First-principles data

crystal	functional	energy from the start [eV]
Si: silicon with 2 B added and 3 Si removed, structure ea255c	PBEsol	0.50